Simulation summary

formula	space group	case	method	result
Mo5W3N8	#164	-3% biaxial strain in the (0001) plane, other dimensions held	PET-OMAD-S (machine-learned potential)	energy relative to the unstrained cell 47.87 meV/atom; mean in-plane stress, positive in tension -27.87 GPa
vaterite CaCO3 (Ama2 model)	-	+1% biaxial strain in the (001) plane	PET-OMat-S (machine-learned potential)	energy relative to the unstrained cell 0.660 meV/atom; mean in-plane stress, positive in tension 0.809 GPa
MoZrN2	#166	+1.5% biaxial strain in the (10-10) plane	PET-OMat-S (machine-learned potential)	energy relative to the unstrained cell 2.673 meV/atom; mean in-plane stress, positive in tension 2.821 GPa
InScN2	#31	+0.8% uniaxial strain along [001]	MACE-MPA-0 (machine-learned potential)	energy relative to the unstrained cell 0.255 meV/atom; uniaxial stress, positive in tension 0.670 GPa
GaIn4PAs4	#160	+2.4% uniaxial strain along [0001]	PET-OMat-S (machine-learned potential)	energy relative to the unstrained cell 4.625 meV/atom; uniaxial stress, positive in tension 2.183 GPa
ZnHgSTe	#156	-0.75% biaxial strain in the (0001) plane	Stillinger-Weber (force field)	energy relative to the unstrained cell 1.054 meV/atom; mean in-plane stress, positive in tension -0.868 GPa
SiO2	Ima2	-2.4% biaxial strain in the (001) plane	PET-MAD-S 1.6+D3(BJ) (machine-learned potential)	energy relative to the unstrained cell 7.357 meV/atom; mean in-plane stress, positive in tension -2.761 GPa
h-BN	-	+0.75% uniaxial strain along [1-100]	GFN1-xTB (tight binding)	energy relative to the unstrained cell 1.233 meV/atom; uniaxial stress, positive in tension 5.749 GPa